Relaxed structures from a DFT study of Cl substituting for Si at the metastable form of the coincidence interface of C54 TiSi2(001) with N-terminated TiN(111)

They can include metastable forms and reference structures, such as a clean host or a free molecule. Learned potentials proposed many of the starting structures, and made any amorphous part.

A periodic cell (ClN76Si79Ti97), relaxed in r2SCAN with the first 59 atoms held:
253
Lattice="11.873 4.1324 0 2.3153 12.3972 0 0.2345 0.0124 21.0248" pbc="T T T"
Ti 6.356 7.856 17.347
Ti 3.435 8.077 17.347
Ti 5.11 10.427 17.323
Ti 6.681 12.847 17.29
Ti 1.513 0.639 17.364
Ti 5.979 2.877 17.383
Ti 3.102 3.053 17.412
Ti 10.534 5.026 17.408
Ti 7.616 5.262 17.356
Ti 4.733 5.464 17.391
Ti 12.098 7.407 17.391
Ti 9.21 7.651 17.359
Ti 10.799 10.035 17.421
Ti 7.928 10.238 17.39
Ti 2.23 10.663 17.45
Ti 9.538 12.677 17.424
Ti 11.206 15.053 17.409
Ti 1.791 5.681 17.458
Ti 12.423 12.433 17.457
N 4.486 2.087 18.432
N 7.726 6.929 18.438
N 1.609 2.26 18.488
N 6.113 4.529 18.548
N 10.602 6.675 18.456
N 1.984 7.333 18.47
N 6.452 9.472 18.51
N 5.291 12.108 18.544
N 3.703 9.65 18.623
N 10.833 11.763 18.592
N 7.948 11.984 18.611
N 9.711 14.342 18.601
N 14.264 16.41 18.648
N 9.004 4.4 18.669
N 12.093 9.033 18.698
N 9.258 9.31 18.657
N 12.606 14.183 18.709
N 4.814 7.095 19.03
N 3.217 4.712 19.062
Si 6.618 12.36 19.894
Si 4.128 8.533 19.989
Ti 9.077 11.016 20.009
Ti 4.155 11.219 19.973
Si 8.97 5.514 20.142
Si 1.839 1.852 20.22
Ti 4.311 2.91 20.194
Si 4.253 5.746 20.193
Ti 6.744 7.011 20.166
Ti 11.431 7.12 20.215
Si 9.136 8.355 20.225
Si 6.536 9.832 20.239
Si 9.004 14.188 20.235
Ti 11.276 15.274 20.156
Si 6.627 4.293 20.251
Si 11.645 4.557 20.297
Si 11.561 9.672 20.328
Si 11.361 12.067 20.288
Si 13.204 13.62 20.29
Si 1.997 4.238 20.426
Ti 1.834 7.019 20.368
Ti 2.797 9.058 1.203
Si 7.554 11.788 1.215
Ti 5.249 13.23 1.183
Ti 9.937 13.186 1.244
Ti 9.984 4.942 1.288
Ti 5.233 4.985 1.292
Si 5.199 7.708 1.306
Ti 7.587 9.062 1.259
Si 5.221 10.562 1.292
Si 2.771 11.769 1.298
Si 12.346 14.666 1.341
Si 5.267 2.242 1.378
Si 0.55 2.25 1.431
Si 7.562 3.538 1.356
Si 2.896 3.591 1.399
Si 2.919 6.329 1.37
Si 7.684 6.361 1.363
Si 9.952 7.642 1.406
Si 9.979 10.417 1.351
Ti 12.4 9.074 1.461
Si 12.281 11.748 1.51
Si 2.862 2.172 3.405
Si 5.3 6.372 3.438
Si 2.803 7.722 3.438
Ti 5.22 9.098 3.418
Si 2.908 10.46 3.443
Si 7.618 10.488 3.418
Si 5.176 11.825 3.416
Ti 7.6 13.181 3.409
Si 10.005 14.591 3.443
Ti 0.507 0.78 3.487
Si 5.231 3.565 3.453
Si 9.971 3.56 3.48
Ti 7.629 4.94 3.483
Ti 2.87 4.971 3.503
Si 10.047 6.323 3.5
Si 7.61 7.677 3.464
Si 12.329 7.655 3.546
Ti 10.001 9.065 3.51
Si 9.931 11.796 3.453
Ti 12.333 13.238 3.49
Si 12.397 10.47 3.57
Si 4.059 1.601 5.415
Ti 4.029 7.004 5.544
Si 6.454 8.382 5.537
Ti 1.735 2.897 5.619
Ti 6.446 2.891 5.578
Si 8.872 4.225 5.59
Si 4.122 4.282 5.589
Si 6.388 5.59 5.618
Ti 8.82 6.998 5.646
Si 1.708 8.414 5.633
Si 3.994 9.705 5.607
Si 8.761 9.827 5.552
Ti 11.143 11.148 5.638
Ti 6.412 11.184 5.624
Si 4.084 12.549 5.597
Si 8.863 12.606 5.607
Si 11.107 13.857 5.643
Ti 13.548 15.269 5.602
Si 1.641 5.594 5.67
Si 11.202 5.598 5.685
Si 11.195 8.42 5.697
Si 3.963 5.577 7.626
Si 8.509 8.544 7.612
Si 1.607 1.55 7.673
Ti 4.06 2.837 7.695
Si 8.779 5.434 7.741
Ti 6.456 6.984 7.736
Si 4.188 8.232 7.748
Si 6.287 9.549 7.684
Ti 4.162 11.082 7.731
Ti 8.724 11.132 7.735
Si 11.361 4.207 7.821
Ti 1.715 6.987 7.791
Ti 11.152 7.028 7.841
Si 11.382 9.754 7.787
Si 11.1 12.525 7.807
Si 13.32 13.914 7.753
Si 8.897 14.007 7.805
Ti 11.154 15.275 7.79
Si 1.669 4.223 7.934
Si 6.459 4.267 7.861
Cl 6.506 12.416 7.94
Si 2.966 9.278 9.409
Si 8.461 6.95 9.471
Si 9.685 9.348 9.461
Ti 1.361 0.526 9.933
Ti 4.935 5.456 9.908
Ti 10.373 5.041 10.007
Si 9.445 11.905 10.012
Ti 12.44 12.535 9.99
Ti 6.013 2.827 10.063
Si 3.185 3.09 10.062
Si 1.758 5.765 10.111
Si 5.063 10.544 10.126
Si 12.071 7.431 10.162
Si 6.227 7.811 10.156
Si 11.189 15.081 10.281
N 1.651 2.429 10.937
N 3.156 4.744 10.911
N 6.294 9.453 10.905
N 3.641 9.71 11.046
N 4.414 2.211 11.145
N 7.685 7.051 11.086
N 12.344 9.005 11.064
N 10.862 11.762 11.109
N 5.143 12.035 11.103
N 11.82 4.131 11.175
N 8.981 4.235 11.23
N 6.099 4.489 11.178
N 10.742 6.732 11.213
N 4.928 7.092 11.164
N 1.887 7.224 11.197
N 9.409 9.302 11.196
N 8.17 11.934 11.215
N 12.452 14.147 11.211
N 9.759 14.366 11.182
Ti 3.042 1.339 12.347
Ti 2.042 8.998 12.331
Ti 6.631 11.231 12.295
Ti 7.476 3.65 12.441
Ti 9.133 5.987 12.355
Ti 6.257 6.114 12.415
Ti 3.336 6.436 12.36
Ti 10.716 8.363 12.416
Ti 7.889 8.646 12.372
Ti 4.92 8.739 12.432
Ti 12.248 10.778 12.415
Ti 3.611 11.395 12.386
Ti 8.17 13.601 12.362
Ti 12.752 15.752 12.435
Ti 4.606 3.822 12.478
Ti 1.753 4.03 12.514
Ti 12 5.732 12.481
Ti 9.482 10.963 12.462
Ti 10.997 13.384 12.49
N 1.514 0.661 13.632
N 3.106 3.045 13.645
N 10.496 5.043 13.647
N 4.719 5.478 13.647
N 1.839 5.683 13.648
N 9.218 7.65 13.62
N 6.348 7.852 13.607
N 3.422 8.058 13.627
N 7.937 10.255 13.619
N 5.072 10.441 13.582
N 12.44 12.414 13.643
N 6.691 12.849 13.606
N 5.991 2.861 13.65
N 7.645 5.265 13.672
N 12.124 7.434 13.66
N 10.84 10.021 13.689
N 2.189 10.64 13.661
N 9.557 12.652 13.685
N 11.195 15.042 13.698
Ti 8.066 11.906 14.835
Ti 5.171 12.096 14.827
Ti 4.479 2.153 14.862
Ti 1.622 2.352 14.897
Ti 9.007 4.311 14.892
Ti 6.109 4.524 14.928
Ti 3.24 4.739 14.923
Ti 10.624 6.712 14.891
Ti 7.709 6.923 14.857
Ti 4.839 7.107 14.864
Ti 1.964 7.307 14.911
Ti 12.219 9.086 14.924
Ti 9.338 9.317 14.882
Ti 6.45 9.515 14.867
Ti 3.569 9.723 14.877
Ti 12.588 14.065 14.913
Ti 9.686 14.318 14.926
Ti 14.191 16.46 14.923
Ti 10.958 11.69 14.964
N 2.992 1.401 16.102
N 7.509 3.581 16.147
N 12.002 5.739 16.134
N 9.125 5.975 16.135
N 6.21 6.182 16.136
N 10.719 8.386 16.149
N 7.824 8.581 16.106
N 4.959 8.769 16.09
N 6.575 11.174 16.071
N 3.703 11.374 16.136
N 8.182 13.593 16.107
N 4.6 3.805 16.153
N 1.735 4.017 16.16
N 3.334 6.388 16.173
N 2.069 8.993 16.164
N 12.329 10.753 16.195
N 9.429 10.99 16.169
N 11.062 13.378 16.174
N 12.706 15.74 16.169

A periodic cell (N76Si80Ti97), relaxed in r2SCAN with the first 59 atoms held:
253
Lattice="11.873 4.1324 0 2.3153 12.3972 0 0.2345 0.0124 21.0248" pbc="T T T"
Ti 6.356 7.856 17.347
Ti 3.435 8.077 17.347
Ti 5.11 10.427 17.323
Ti 6.681 12.847 17.29
Ti 1.513 0.639 17.364
Ti 5.979 2.877 17.383
Ti 3.102 3.053 17.412
Ti 10.534 5.026 17.408
Ti 7.616 5.262 17.356
Ti 4.733 5.464 17.391
Ti 12.098 7.407 17.391
Ti 9.21 7.651 17.359
Ti 10.799 10.035 17.421
Ti 7.928 10.238 17.39
Ti 2.23 10.663 17.45
Ti 9.538 12.677 17.424
Ti 11.206 15.053 17.409
Ti 1.791 5.681 17.458
Ti 12.423 12.433 17.457
N 4.486 2.087 18.432
N 7.726 6.929 18.438
N 1.609 2.26 18.488
N 6.113 4.529 18.548
N 10.602 6.675 18.456
N 1.984 7.333 18.47
N 6.452 9.472 18.51
N 5.291 12.108 18.544
N 3.703 9.65 18.623
N 10.833 11.763 18.592
N 7.948 11.984 18.611
N 9.711 14.342 18.601
N 14.264 16.41 18.648
N 9.004 4.4 18.669
N 12.093 9.033 18.698
N 9.258 9.31 18.657
N 12.606 14.183 18.709
N 4.814 7.095 19.03
N 3.217 4.712 19.062
Si 6.618 12.36 19.894
Si 4.128 8.533 19.989
Ti 9.077 11.016 20.009
Ti 4.155 11.219 19.973
Si 8.97 5.514 20.142
Si 1.839 1.852 20.22
Ti 4.311 2.91 20.194
Si 4.253 5.746 20.193
Ti 6.744 7.011 20.166
Ti 11.431 7.12 20.215
Si 9.136 8.355 20.225
Si 6.536 9.832 20.239
Si 9.004 14.188 20.235
Ti 11.276 15.274 20.156
Si 6.627 4.293 20.251
Si 11.645 4.557 20.297
Si 11.561 9.672 20.328
Si 11.361 12.067 20.288
Si 13.204 13.62 20.29
Si 1.997 4.238 20.426
Ti 1.834 7.019 20.368
Ti 7.582 9.048 1.246
Ti 2.791 9.051 1.203
Si 7.552 11.789 1.206
Ti 5.242 13.233 1.187
Ti 9.935 13.184 1.244
Ti 9.981 4.936 1.291
Ti 5.227 4.975 1.299
Si 5.193 7.697 1.309
Si 9.969 10.417 1.345
Si 5.208 10.554 1.28
Si 2.767 11.765 1.292
Si 12.339 14.66 1.345
Si 0.553 2.25 1.433
Si 5.267 2.233 1.379
Si 7.557 3.532 1.363
Si 2.884 3.57 1.408
Si 2.915 6.321 1.375
Si 7.679 6.355 1.373
Si 9.946 7.632 1.404
Ti 12.394 9.068 1.463
Si 12.278 11.743 1.511
Si 2.795 7.715 3.444
Ti 5.219 9.098 3.413
Si 2.884 10.455 3.439
Si 7.624 10.473 3.371
Si 5.152 11.833 3.383
Si 9.921 11.802 3.443
Ti 7.578 13.181 3.411
Ti 0.486 0.777 3.474
Si 2.894 2.164 3.453
Si 5.226 3.542 3.464
Si 9.954 3.552 3.486
Ti 7.623 4.932 3.497
Ti 2.863 4.956 3.507
Si 10.034 6.32 3.505
Si 5.293 6.362 3.451
Si 7.601 7.677 3.474
Ti 10.004 9.059 3.499
Ti 12.32 13.229 3.495
Si 9.989 14.588 3.456
Si 12.324 7.646 3.55
Si 12.394 10.463 3.571
Si 8.742 9.812 5.518
Ti 6.391 11.136 5.502
Si 4.066 1.467 5.563
Ti 1.716 2.88 5.632
Ti 6.437 2.874 5.609
Si 8.861 4.212 5.608
Si 4.112 4.263 5.585
Si 6.38 5.588 5.634
Ti 4.03 7.016 5.555
Si 1.694 8.415 5.646
Si 6.446 8.406 5.562
Si 3.976 9.702 5.584
Ti 11.118 11.137 5.628
Si 4.063 12.505 5.571
Si 8.788 12.573 5.602
Si 11.081 13.843 5.649
Ti 13.531 15.267 5.607
Si 1.643 5.589 5.676
Si 11.196 5.592 5.679
Ti 8.813 6.99 5.661
Si 11.184 8.409 5.695
Si 1.811 1.438 7.642
Si 3.968 5.583 7.62
Si 8.458 8.574 7.607
Ti 4.062 2.902 7.719
Ti 6.449 7.003 7.734
Si 4.242 8.293 7.744
Si 6.332 9.765 7.691
Ti 4.093 11.06 7.725
Ti 8.77 11.104 7.726
Si 6.467 12.565 7.652
Si 11.375 4.24 7.815
Si 8.781 5.424 7.763
Ti 1.723 6.985 7.796
Ti 11.176 7.012 7.827
Si 11.379 9.758 7.78
Si 11.136 12.496 7.784
Si 8.685 13.839 7.849
Si 13.318 13.954 7.777
Ti 11.073 15.239 7.801
Si 1.667 4.212 7.924
Si 6.453 4.301 7.871
Si 2.975 9.272 9.417
Si 8.458 6.974 9.458
Si 9.7 9.306 9.457
Ti 1.402 0.512 9.898
Ti 4.931 5.459 9.912
Ti 10.402 5.04 10.019
Si 9.417 11.885 10.011
Ti 12.438 12.535 9.988
Ti 6.017 2.834 10.057
Si 3.195 3.095 10.081
Si 1.761 5.77 10.112
Si 6.217 7.82 10.147
Si 5.085 10.567 10.095
Si 12.085 7.425 10.159
Si 11.174 15.083 10.282
N 1.662 2.429 10.939
N 3.157 4.749 10.926
N 6.289 9.459 10.894
N 7.686 7.053 11.08
N 12.348 9.004 11.06
N 3.641 9.713 11.051
N 10.851 11.771 11.095
N 5.155 12.031 11.119
N 4.419 2.217 11.159
N 11.835 4.137 11.167
N 8.987 4.237 11.223
N 6.1 4.494 11.179
N 10.749 6.731 11.205
N 4.926 7.096 11.164
N 1.884 7.228 11.198
N 9.413 9.304 11.194
N 8.162 11.933 11.223
N 12.447 14.151 11.207
N 9.751 14.371 11.198
Ti 2.041 9.001 12.326
Ti 6.633 11.226 12.303
Ti 3.042 1.337 12.35
Ti 7.478 3.656 12.441
Ti 9.135 5.989 12.353
Ti 6.261 6.123 12.413
Ti 3.335 6.441 12.36
Ti 10.719 8.361 12.413
Ti 7.891 8.646 12.366
Ti 4.919 8.745 12.427
Ti 12.245 10.778 12.414
Ti 3.616 11.397 12.376
Ti 8.17 13.605 12.361
Ti 12.753 15.753 12.429
Ti 4.608 3.828 12.483
Ti 1.755 4.033 12.516
Ti 12.007 5.731 12.48
Ti 9.484 10.963 12.463
Ti 10.996 13.384 12.488
N 1.516 0.661 13.632
N 3.107 3.047 13.646
N 10.5 5.044 13.643
N 4.72 5.483 13.647
N 1.839 5.685 13.648
N 9.219 7.652 13.618
N 6.349 7.856 13.605
N 3.422 8.062 13.627
N 7.938 10.253 13.62
N 5.071 10.442 13.583
N 12.441 12.415 13.642
N 6.693 12.85 13.608
N 5.993 2.864 13.652
N 7.647 5.268 13.671
N 12.124 7.435 13.659
N 10.841 10.022 13.689
N 2.192 10.641 13.655
N 9.558 12.653 13.685
N 11.198 15.044 13.695
Ti 8.067 11.907 14.836
Ti 5.171 12.098 14.828
Ti 4.48 2.155 14.865
Ti 1.622 2.353 14.897
Ti 9.009 4.313 14.89
Ti 6.11 4.527 14.928
Ti 3.241 4.742 14.925
Ti 10.625 6.712 14.891
Ti 7.71 6.922 14.856
Ti 4.84 7.108 14.864
Ti 1.964 7.308 14.91
Ti 12.219 9.087 14.923
Ti 9.338 9.319 14.879
Ti 6.451 9.514 14.868
Ti 3.569 9.723 14.88
Ti 12.588 14.066 14.912
Ti 9.689 14.32 14.925
Ti 14.193 16.46 14.92
Ti 10.96 11.692 14.965
N 2.992 1.402 16.102
N 7.51 3.582 16.146
N 12.003 5.739 16.132
N 9.125 5.976 16.134
N 6.211 6.183 16.136
N 10.719 8.386 16.148
N 7.825 8.581 16.105
N 4.96 8.77 16.091
N 6.575 11.174 16.071
N 3.703 11.374 16.137
N 8.183 13.594 16.107
N 4.6 3.807 16.154
N 1.735 4.018 16.161
N 3.334 6.39 16.173
N 2.069 8.993 16.164
N 12.33 10.753 16.195
N 9.429 10.99 16.169
N 11.062 13.379 16.174
N 12.707 15.741 16.168

A periodic cell (ClN76Si79Ti97), relaxed in r2SCAN with the first 59 atoms held:
253
Lattice="11.873 4.1324 0 2.3153 12.3972 0 0.2345 0.0124 21.0248" pbc="T T T"
Ti 6.356 7.856 17.347
Ti 3.435 8.077 17.347
Ti 5.11 10.427 17.323
Ti 6.681 12.847 17.29
Ti 1.513 0.639 17.364
Ti 5.979 2.877 17.383
Ti 3.102 3.053 17.412
Ti 10.534 5.026 17.408
Ti 7.616 5.262 17.356
Ti 4.733 5.464 17.391
Ti 12.098 7.407 17.391
Ti 9.21 7.651 17.359
Ti 10.799 10.035 17.421
Ti 7.928 10.238 17.39
Ti 2.23 10.663 17.45
Ti 9.538 12.677 17.424
Ti 11.206 15.053 17.409
Ti 1.791 5.681 17.458
Ti 12.423 12.433 17.457
N 4.486 2.087 18.432
N 7.726 6.929 18.438
N 1.609 2.26 18.488
N 6.113 4.529 18.548
N 10.602 6.675 18.456
N 1.984 7.333 18.47
N 6.452 9.472 18.51
N 5.291 12.108 18.544
N 3.703 9.65 18.623
N 10.833 11.763 18.592
N 7.948 11.984 18.611
N 9.711 14.342 18.601
N 14.264 16.41 18.648
N 9.004 4.4 18.669
N 12.093 9.033 18.698
N 9.258 9.31 18.657
N 12.606 14.183 18.709
N 4.814 7.095 19.03
N 3.217 4.712 19.062
Si 6.618 12.36 19.894
Si 4.128 8.533 19.989
Ti 9.077 11.016 20.009
Ti 4.155 11.219 19.973
Si 8.97 5.514 20.142
Si 1.839 1.852 20.22
Ti 4.311 2.91 20.194
Si 4.253 5.746 20.193
Ti 6.744 7.011 20.166
Ti 11.431 7.12 20.215
Si 9.136 8.355 20.225
Si 6.536 9.832 20.239
Si 9.004 14.188 20.235
Ti 11.276 15.274 20.156
Si 6.627 4.293 20.251
Si 11.645 4.557 20.297
Si 11.561 9.672 20.328
Si 11.361 12.067 20.288
Si 13.204 13.62 20.29
Si 1.997 4.238 20.426
Ti 1.834 7.019 20.368
Ti 2.792 9.05 1.216
Si 7.552 11.785 1.214
Ti 5.241 13.232 1.183
Ti 9.935 13.185 1.242
Ti 9.983 4.937 1.298
Ti 5.228 4.987 1.291
Si 5.194 7.698 1.311
Ti 7.582 9.053 1.251
Si 5.209 10.557 1.278
Si 2.768 11.765 1.286
Si 5.264 2.209 1.364
Si 0.551 2.256 1.425
Si 7.563 3.536 1.361
Si 2.89 3.572 1.404
Si 2.919 6.33 1.375
Si 7.681 6.357 1.375
Si 9.945 7.639 1.409
Si 9.973 10.417 1.351
Si 12.342 14.662 1.351
Ti 12.397 9.076 1.462
Si 12.275 11.757 1.507
Si 2.898 2.156 3.447
Si 5.286 3.541 3.403
Ti 5.22 9.099 3.404
Si 2.865 10.466 3.438
Si 7.631 10.475 3.395
Si 5.151 11.83 3.377
Si 9.919 11.802 3.449
Ti 7.58 13.176 3.42
Ti 0.485 0.788 3.46
Si 9.96 3.552 3.51
Ti 7.624 4.937 3.504
Ti 2.845 4.962 3.49
Si 10.03 6.321 3.511
Si 5.272 6.373 3.47
Si 2.814 7.703 3.48
Si 7.591 7.677 3.469
Si 12.315 7.652 3.539
Ti 9.991 9.063 3.513
Ti 12.334 13.229 3.505
Si 10.009 14.582 3.454
Si 12.382 10.483 3.559
Si 4.133 4.118 5.41
Si 6.445 8.415 5.544
Si 3.987 9.753 5.528
Ti 6.39 11.184 5.523
Si 4.068 12.574 5.542
Si 4.075 1.47 5.586
Ti 1.731 2.907 5.614
Ti 6.447 2.872 5.58
Si 8.859 4.231 5.631
Si 1.566 5.576 5.641
Si 6.374 5.567 5.617
Si 8.726 9.781 5.574
Ti 11.117 11.146 5.629
Si 8.809 12.578 5.625
Si 11.209 5.608 5.676
Ti 4.031 7.015 5.673
Ti 8.796 6.992 5.664
Si 1.697 8.392 5.654
Si 11.171 8.412 5.697
Si 11.088 13.837 5.66
Ti 13.538 15.25 5.656
Si 6.403 9.793 7.596
Ti 4.103 11.156 7.636
Si 1.794 1.502 7.652
Ti 4.061 2.996 7.674
Ti 6.312 7.009 7.69
Si 8.497 8.452 7.692
Si 11.346 4.248 7.819
Si 8.854 5.484 7.822
Cl 3.936 5.68 7.819
Ti 1.724 6.922 7.759
Ti 11.116 7.032 7.832
Si 4.157 8.58 7.8
Si 11.334 9.8 7.786
Ti 8.718 11.106 7.771
Si 11.107 12.514 7.803
Si 6.458 12.58 7.784
Si 8.721 13.897 7.814
Ti 11.144 15.245 7.81
Si 1.508 4.158 7.896
Si 6.611 4.212 7.858
Si 13.396 13.816 7.852
Si 7.949 6.864 9.531
Si 9.697 9.299 9.46
Si 3.196 9.853 9.552
Si 5.856 11.025 9.698
Si 5.606 8.123 9.828
Ti 5.022 5.434 9.927
Ti 3.728 12.826 9.867
Ti 6.014 2.825 10.046
Ti 10.397 5.039 10.031
Si 9.429 11.874 10.014
Ti 12.457 12.527 10.009
Si 3.198 3.093 10.068
Si 1.709 5.772 10.136
Si 12.057 7.404 10.154
Si 11.191 15.074 10.296
N 6.226 9.525 10.772
N 1.661 2.43 10.909
N 3.16 4.773 10.881
N 4.421 2.227 11.143
N 4.888 7.131 11.114
N 12.33 8.992 11.055
N 10.861 11.768 11.088
N 5.214 12.073 11.071
N 11.837 4.122 11.159
N 8.999 4.223 11.237
N 6.134 4.5 11.183
N 10.744 6.711 11.204
N 7.79 6.919 11.23
N 1.874 7.253 11.169
N 9.407 9.284 11.186
N 3.475 9.693 11.245
N 8.164 11.93 11.227
N 12.447 14.135 11.227
N 9.753 14.369 11.192
Ti 3.053 1.357 12.349
Ti 7.877 8.602 12.317
Ti 6.607 11.207 12.319
Ti 7.471 3.656 12.446
Ti 9.161 5.973 12.383
Ti 6.26 6.163 12.387
Ti 3.321 6.446 12.359
Ti 10.716 8.351 12.417
Ti 4.916 8.799 12.387
Ti 2.015 8.985 12.387
Ti 12.238 10.765 12.43
Ti 3.657 11.397 12.354
Ti 8.167 13.596 12.355
Ti 12.762 15.745 12.446
Ti 4.606 3.841 12.474
Ti 1.76 4.029 12.5
Ti 12.029 5.724 12.475
Ti 9.478 10.955 12.457
Ti 10.987 13.375 12.495
N 1.527 0.662 13.629
N 5.989 2.866 13.647
N 3.111 3.055 13.645
N 4.721 5.492 13.636
N 1.836 5.686 13.643
N 9.22 7.649 13.62
N 6.342 7.864 13.591
N 3.433 8.061 13.625
N 7.937 10.234 13.606
N 5.072 10.449 13.586
N 6.691 12.851 13.605
N 10.524 5.032 13.658
N 7.642 5.267 13.668
N 12.13 7.431 13.653
N 10.829 10.013 13.69
N 2.202 10.648 13.664
N 12.417 12.403 13.669
N 9.547 12.645 13.685
N 11.199 15.041 13.699
Ti 7.712 6.92 14.847
Ti 8.062 11.906 14.835
Ti 5.174 12.103 14.824
Ti 4.482 2.162 14.864
Ti 1.625 2.353 14.893
Ti 9.021 4.304 14.902
Ti 6.108 4.531 14.929
Ti 3.239 4.746 14.912
Ti 10.633 6.703 14.897
Ti 4.842 7.108 14.857
Ti 1.954 7.304 14.923
Ti 12.221 9.086 14.911
Ti 9.33 9.317 14.873
Ti 6.45 9.51 14.864
Ti 3.572 9.721 14.873
Ti 12.578 14.062 14.932
Ti 9.689 14.319 14.921
Ti 14.198 16.463 14.922
Ti 10.952 11.688 14.963
N 2.994 1.404 16.1
N 7.509 3.582 16.144
N 12.008 5.74 16.135
N 9.124 5.976 16.133
N 6.211 6.185 16.134
N 10.719 8.385 16.144
N 7.824 8.58 16.103
N 4.96 8.77 16.09
N 6.574 11.171 16.068
N 3.708 11.373 16.139
N 8.182 13.595 16.106
N 4.599 3.81 16.152
N 1.735 4.019 16.159
N 3.334 6.39 16.17
N 2.071 8.992 16.166
N 12.326 10.75 16.197
N 9.423 10.986 16.17
N 11.058 13.375 16.178
N 12.712 15.739 16.17
